compound; symmetry; system; theory; remark; result
H3PO4 + SiH3(OSiH3) reaction yielding P(O)(OH)2(OSiH3) + SiH3(OH) in water; -; non-ionized species at 1 mol·L⁻¹ in pure water, solvent not modeled explicitly; ωB97M-V/C-PCM//B3LYP-D4; checked against only a few measurements; ΔG_rxn at 25 °C 10.6 kJ mol⁻¹
titanium mononitride; Fm-3m; densely packed B-step with triangular microfacets on the N termination of the (111) surface, for the 4-coordinate Ti atom (2.53 Å bond cutoff), (553) vicinal model, 11.2 Å terrace width, non-reconstructed one-layer step, energetically preferred edge termination in PBEsol halfway between the chemical potential limits, 3-coordinate N as its lowest-coordinated atom, nitrogen deficiency of 0.67 atoms per edge repeat referenced to crystal and terraces; PBEsol; -; "atomic shift from the bulk-truncated position perpendicular to the vicinal plane (positive toward the vacuum) -0.26 Å; average change from bulk in the lengths of bonds to neighboring atoms -6.8 %; εd − EF (occupied states only) -3.43 eV"
HF-treated amorphous HfO2 with 1.7 HF/nm² adsorbed on a surface that started with 6.7 OH/nm²; -; cell area 1.20 nm²; RPBE//r²SCAN+rVV10; "a rebuilt layer, which a real surface needn't reach; one patch of a glass that a learned potential made"; surface-modification-induced change in vacuum level relative to the electrostatic potential at the slab center 0.32 eV
wurtzite Al0.67Sc0.33N with compensating vacancies on 2.08% of the cation sites and compensating vacancies on 2.08% of the N sites; -; stress-free, one quasi-random Al31Sc16N47 cell; HSE06; this method missed its lab check; calculated bandgap (counting any defect levels) 2.5 eV
ilmenite CaSnO3; -; fully optimized at 0 GPa, R-3 space group; r²SCAN+rVV10; "not checked against measurements; the ilmenite-type cell's phonons weren't tested"; "shortest crystallographic axis length 5.493 Å; median cell edge length 5.493 Å; max(a, b, c) 15.215 Å; cell volume per formula unit 66.26 Å³; largest deviation of an atom from its ideal position 0.08 Å"
HF-induced Si–N bond scission at the Si(NH2)2-NH unit of the silicon nitride model ring Si(NH2)2NH(SiH2NH) in water; -; 3 additional explicit H₂O, etchant at 1 mol L⁻¹, associative reaction path; PBE0-D3(BJ)/SMD//B3LYP-D4; "this method missed its lab check; probably overstates the barrier, as another protonated group would leave first; ωB97M-V's Si-N barriers are far below those from measured etch rates"; "Gibbs free energy barrier at 25 °C (largest rise from the reactants or any preceding minimum) 15.4 kJ mol⁻¹; log10 of the Eyring rate constant per bond (s⁻¹) at 25 °C and 1 M etchant 10.1"
hydroxylated m-ZrO2(-111) slab carrying 4.5 bridging OH per nm²; -; reaction O-H* + Zr(NMe2)4 → O-Zr(NMe2)3* + HNMe2 (Zr(NMe2)4 = tetrakis(dimethylamido)zirconium), supercell area of 1.33 nm²; r²SCAN+rVV10; -; r(Zr–O) for the bond formed, product structure 2.20 Å
4H-SiC; P63mc; Gd on C's site, on the 2a site with 4 Si neighbours at a mean 1.89 Å; HSE06; "a further charge may be stable; not checked against measurements"; lower end of the stable charge-state range -1 e
anatase TiO2 co-doped with 1 Y substituting for Ti and 1 interstitial Li per 8 formula units; -; lowest-energy configuration found, zero stress, space group P1; r²SCAN+rVV10; "not checked against measurements; functionals give different space groups"; "average Y bond length 2.219 Å; minimum first-shell bond length R_min of Y 2.148 Å; effective coordination number (ECN) of yttrium 5.8; maximum Y displacement from the ideal position 0.00 Å; average Ti bond length 1.941 Å; minimum first-shell bond length R_min of Ti 1.766 Å"
isolated neutral Al–I atom pair; -; lowest unrestricted SCF solution located; scalar-relativistic r²SCAN; -; "2M_S at R = 1.2 Å 0.00; 2M_S at R = 1.3 Å 0.00; 2M_S at R = 1.4 Å 0.00; 2M_S at R = 1.5 Å 0.00; 2M_S at R = 1.6 Å 0.00; 2M_S at R = 1.8 Å 0.00"
2H-phase MoSe2 (P63/mmc) with 12.5% substitution of Re for Mo (dopant density 2.0×10²¹ cm⁻³); -; bulk layered host at its undoped r2SCAN+rVV10 lattice constants, regularly spaced neutral dopants, without spin-orbit effects; TASK on r²SCAN+rVV10 geometries; not checked against measurements; "net magnetisation per impurity atom 0.72 Bohr magnetons; site-projected magnetic moment of Re 0.34 Bohr magnetons; moment carried by the atoms neighbouring rhenium -0.02 Bohr magnetons"
a-InGaZnO4 (low density, 5.24 g/cc); -; "O atom (bonded to 2 In and 2 Zn; 2.44 Å from the defect) at interstitial H (charge -1; as H on metal; nearest metals Zn at 1.8 Å, In at 1.9 Å, Zn at 2.7 Å, Ga at 2.7 Å and In at 2.8 Å)"; HSE06 on r²SCAN geometries; "such values missed their lab check; a learned potential made the glass; usually not the lowest form at this charge; includes a lasting rearrangement of the glass"; ¹⁷O C_Q -1.23 MHz
bond scission in a free RuH2(CO)4 molecule to form RuH2(CO)3 and CO; -; -; r²SCAN-D4//ωB97X-D3(BJ); not checked against measurements; dissociation energy at 0 K 1.71 eV
amorphous indium gallium oxide with an atomic In:Ga ratio of 3:1; -; "In atom (bonded to 5 O and 1 H; to 6 O without the defect; 2.17 Å from the defect) at an O vacancy holding one H (charge +1; as H on metal; the missing O was bonded to 3 In; nearest metals In at 2.0 Å, In at 2.1 Å, In at 2.2 Å, In at 3.7 Å and In at 3.7 Å)"; r2SCAN; "such values missed their lab check, which had only other elements; a learned potential made the glass"; "¹¹⁵In quadrupole coupling C_Q (eQV_zz/h) -152 MHz; quadrupolar asymmetry parameter ηQ 0.72"
hydroxylated α-Al2O3(0001) with 15.3 bridging OH/nm²; -; reaction O-H* + SiH2I2 → O-SiH2I* + HI (first ligand exchange), surface supercell of 1.37 nm²; r²SCAN+rVV10; not checked against measurements; "ΔE_ads before reaction (negative if bound) -0.75 eV; energy of the separated products relative to the separated reactants -0.33 eV; reaction energy at the most stable site found, from separated reactants to separated products -0.55 eV"
Si(100)-(2×1), with one H on each dimer atom; -; "C atom (in C11H21O2; bonded to 2 C and O) of reacted 2,2,6,6-tetramethyl-3,5-heptanedione (enol) (turned into C11H21O2 (with H from the slab, on Si)), coverage 0.42 per nm²"; HSE06 ΔSCF on r²SCAN+rVV10 geometries; "not checked against measurements; other products may be lower"; core-level C 1s binding-energy shift (relative to C bonded to O and 2 C in gaseous Hthd, 1.32, 1.37 and 1.51 Å from its heavy neighbours) -1.82 eV
gaseous Ga2(NEt2)2(tBu)2Cl2 in the saturated vapor over solid Ga2(NEt2)2(tBu)2Cl2; -; molecular crystal, SG P-1, 1 f.u./primitive cell; r²SCAN+rVV10//rev-vdW-DF2; "the same calculation in rev-vdW-DF2 missed its lab check on differences between like compounds; melting and decomposition are ignored; a very soft mode may overstate the entropy and pressure"; equilibrium mole fraction at the temperature corresponding to a vapor pressure of 1 mmHg 1
amorphous In-Ga-Zn oxide (In:Ga:Zn = 2:1:1); -; "O atom (bonded to 3 In; 3.12 Å from the defect) at interstitial H (charge -1; as H on metal; nearest metals Zn at 1.7 Å, Zn at 1.8 Å, In at 2.1 Å, In at 3.1 Å and In at 3.3 Å)"; LAK on r²SCAN geometries; "such values missed their lab check; a learned potential made the glass; usually not the lowest form at this charge"; ¹⁷O C_Q 3.10 MHz
ZnEt2 adsorbed on α-cristobalite SiO2(101) with 2.4 OSiMe3 and 2.4 OH per nm²; -; coverage 0.61 per nm², intact; r²SCAN+rVV10; "distant slab atoms move, so it may depend on the cell's size; one of several forms of this termination"; "E_def(surface) 0.17 eV; adsorbate strain energy (distortion/interaction analysis) 0.06 eV; ΔE_int of the deformed adsorbate and slab -1.12 eV; non-local dispersion part of the adsorption energy -0.58 eV"
dissociation of adsorbed Si3H8 into adsorbed SiH3SiH2 and SiH3 on the Si-terminated (112) surface of tetragonal WSi2; -; -; harmonic transition-state theory on optB88-vdW//rev-vdW-DF2; the same calculation in rev-vdW-DF2 missed its lab check on barriers; "base-10 logarithm of the forward reaction rate constant in s⁻¹ at 200 °C 5.7; base-10 logarithm of the forward reaction rate constant in s⁻¹ at 300 °C 6.8; base-10 logarithm of the forward reaction rate constant in s⁻¹ at 400 °C 7.5; log10(k_rev/s⁻¹) at 300 °C, per site at unit coverages -5.2; log10 of the reaction probability per incident gas molecule at 300 °C -4.4"
amorphous TiO2 (4.1 OH/nm²) after the reaction Mo(CO)6 → Mo(CO)5* + CO; -; reaction Mo(CO)5* + H2 → Mo(CO)5(H2) (which leaves the surface), 1.46 nm² supercell, gas pressure 10 Pa; transition-state theory on r²SCAN+rVV10; "not checked against measurements; one patch of a glass that a learned potential made"; "Arrhenius activation energy of the reaction from the adsorbed state at 250 °C 0.75 eV; log10 of the pre-exponential factor for the reaction from the adsorbed state in s⁻¹ at 250 °C 11.4; decadic logarithm of the rate coefficient in s⁻¹ for reaction out of the adsorbed state at 250 °C 4.2; log10(k_−1/s⁻¹) for the reverse step at 250 °C 8.6; Ea,des of the gaseous product at 250 °C (Arrhenius) 0.59 eV; log10 of the frequency factor for desorption of the gaseous product in s⁻¹ at 250 °C 18.0"
Si0.5Ge0.5(100)-(2×1):H (one H bonded to each dimer atom); -; "band of the antisymmetric N-C stretch of CH3 bonded to N (mixed with the skeletal bend at Hf bonded to three N and Si; rock of CH3 bonded to N; 3 modes per cell) at the reacting site after the step Si-H* + Hf(NMe2)4 → Si-Hf(NMe2)3* + HNMe2, simulation cell of 1.2 nm²"; r²SCAN+rVV10; "one random arrangement of the alloy; the product may have lower forms"; intensity-weighted centroid of the harmonic frequencies 1183 1/cm
Mo3Al; Pm-3n; Al on Mo's site paired with one Mo vacancy; PBEsol; the same calculation in r2SCAN missed its lab check on diffusion in compounds; effective defect formation energy in the stoichiometric compound at 300 °C 3.87 eV
unpassivated Ru(0001) surface; -; reaction BCl3 → BCl2* + Cl* (dissociative adsorption), surface supercell of 1.01 nm²; rev-vdW-DF2//r²SCAN+rVV10; r2SCAN+rVV10 missed its lab check on barriers; "ΔE‡ (from the adsorbed state) 0.03 eV; apparent activation energy (TS relative to the separated reactants) -1.56 eV; barrier for the reverse reaction 0.90 eV"
5-layer stack of WS2 in AbA BaB CbC BaB AbA stacking; -; stacking sequence read from the bottom up, capital letters denote anions; rev-vdW-DF2; not checked against measurements; "VB edge position relative to E_vac on the upper side -5.382 eV; CBM energy referenced to the top-surface vacuum level -4.307 eV"
Sb_i in amorphous Si2N2O; -; q = +2, midgap Fermi level, mean over the most stable site in each supercell; r2SCAN; "not checked against measurements; a learned potential made the glass; the guest binds to a flaw of the glass in some cells"; "solution energy with respect to elemental bulk Sb 4.15 eV; insertion energy relative to an isolated Sb atom 1.61 eV"
O vacancy with 2 added H atoms near the amorphous HfO2/amorphous In2O3 interface; -; 5.4 angstroms inside the HfO2 (amorphous) from interface 1; HSE06; one site in one model; "total spin magnetic moment (q = +1) 1 Bohr magnetons; largest atomic Hirshfeld spin population, on Hf, charge state +1 0.44 Bohr magnetons"
electron-induced dipolar dissociation of gaseous HfOBr into O⁻ and HfBr⁺; -; -; PBE0-D3(BJ)//ωB97X-D3(BJ); not checked against measurements; thermodynamic energy threshold E_thr at 0 K 13.06 eV
β-Si3N4(0001) with 6.0 NH2 and 6.0 NH per nm²; -; band of the antisymmetric N-H stretch of weakly hydrogen-bonded NH2 bonded to Si (5 modes per cell) at the reacting site before the step N-H* + Hf(NEtMe)4 → N-Hf(NEtMe)3* + HNEtMe, 1.5 nm² cell; rev-vdW-DF2; -; average length of the bonds undergoing the stretching vibration 1.021 Å
Mo on Hf's site in a stack of monoclinic HfO2(010) between Mo(110) electrodes with 5.6 more O per nm²; -; interface 1, m-HfO2 side, 3.2 Å from the electrode's surface plane, site bonded to 7 O, 9.4×10¹³ /cm²; PBEsol; "one site in one model; only its sign was checked against measurements"; electron barrier shift (positive for an increase in effective work function) 0.00 eV
amorphous mixed oxide of indium, gallium and zinc in the atomic proportions 5:1:3; -; "O atom (bonded to 1 In and 2 Zn; 3.45 Å from the defect) at an O vacancy holding one H (charge +1; as H on metal; the missing O was bonded to 1 Ga and 2 Zn; nearest metals Ga at 1.8 Å, Zn at 2.0 Å, Zn at 2.3 Å, Zn at 2.9 Å and Zn at 3.2 Å)"; r2SCAN; "such values missed their lab check; a learned potential made the glass"; "¹⁷O C_Q -1.97 MHz; quadrupolar asymmetry parameter ηQ 0.50"
Cu2O(100) surface bearing 5.6 bridging OH groups per nm², representing the native oxide of copper; -; reaction O-H* + MoOF4 → O-MoOF3* + HF, supercell area of 1.43 nm²; r²SCAN+rVV10; -; "H–F separation at the saddle point for the bond that forms 0.99 Å; Mo–O separation at the saddle point for the bond that forms 2.07 Å; O–H separation at the saddle point for the bond that breaks 1.46 Å; Mo–F separation at the saddle point for the bond that breaks 2.53 Å; lower bound on the magnitude of the imaginary vibrational frequency at the transition state 94 1/cm; ΔZPE‡ relative to the separated reactants -0.03 eV"